When N_O with added H near the a-HfO2/a-In3GaZn2O8 interface (in the amorphous In3GaZn2O8, 2.6 Å away from interface 1) is calculated with TASK (remark: one site in one model; a metastable level in HSE06; the passivant doesn't stay bonded at the defect; includes a wider rearrangement of the stack; the same calculation in HSE06 missed its lab check), the E(+2/+1) − EV, with EV of amorphous In3GaZn2O8 is 1.02 eV.